First-principles data

BiMnVO5 (P-1) / r2SCAN+U and HSE06 / position of the strongest infrared absorption band 743 cm⁻¹ / integrated IR intensity (strongest peak) 1788 km/mol / sum of IR intensities 7606 km/mol / ωLO,max 913 cm⁻¹
Ba₂GeS₄ (Pnma) / r2SCAN+rVV10 and r2SCAN / position of the strongest infrared absorption band 408 cm⁻¹ / integrated IR intensity (strongest peak) 445 km/mol / sum of IR intensities 2352 km/mol / ωLO,max 441 cm⁻¹
Ca7H12Cl2 (P-6) / r²SCAN / position of the strongest infrared absorption band 779 cm⁻¹ / integrated IR intensity (strongest peak) 9098 km/mol / sum of IR intensities 35589 km/mol / ωLO,max 1158 cm⁻¹
SrMoO3 (P-1) / r2SCAN+U and HSE06 / position of the strongest infrared absorption band 582 cm⁻¹ / integrated IR intensity (strongest peak) 1510 km/mol / sum of IR intensities 7218 km/mol / ωLO,max 716 cm⁻¹
hexagonal gadolinium(III) oxide / GGA-PBEsol / position of the strongest infrared absorption band 208 cm⁻¹ / integrated IR intensity (strongest peak) 1771 km/mol / sum of IR intensities 4346 km/mol / ωLO,max 586 cm⁻¹
Lu2Si2O7 (P21/c) / r²SCAN / position of the strongest infrared absorption band 912 cm⁻¹ / integrated IR intensity (strongest peak) 2130 km/mol / sum of IR intensities 8905 km/mol / ωLO,max 1177 cm⁻¹
La3NiInS7 (P63) / r2SCAN and HSE06 / position of the strongest infrared absorption band 180 cm⁻¹ / integrated IR intensity (strongest peak) 1061 km/mol / sum of IR intensities 5537 km/mol / ωLO,max 370 cm⁻¹
MgZnS₂ (Pmn2₁) / r²SCAN / position of the strongest infrared absorption band 348 cm⁻¹ / integrated IR intensity (strongest peak) 264 km/mol / sum of IR intensities 1324 km/mol / ωLO,max 416 cm⁻¹
Ba2BiAlS5 (Cmc21) / r2SCAN+rVV10 and r2SCAN / position of the strongest infrared absorption band 309 cm⁻¹ / integrated IR intensity (strongest peak) 548 km/mol / sum of IR intensities 4217 km/mol / ωLO,max 488 cm⁻¹
Cu2SiSeS2 (Imm2) / r²SCAN / position of the strongest infrared absorption band 286 cm⁻¹ / integrated IR intensity (strongest peak) 605 km/mol / sum of IR intensities 1548 km/mol / ωLO,max 571 cm⁻¹
CaBi₄O₉ (P2/c) / r²SCAN / position of the strongest infrared absorption band 312 cm⁻¹ / integrated IR intensity (strongest peak) 1653 km/mol / sum of IR intensities 12271 km/mol / ωLO,max 631 cm⁻¹
K₂CoSe₂ (Ibam) / r2SCAN+rVV10 and HSE06 / position of the strongest infrared absorption band 212 cm⁻¹ / integrated IR intensity (strongest peak) 226 km/mol / sum of IR intensities 579 km/mol / ωLO,max 252 cm⁻¹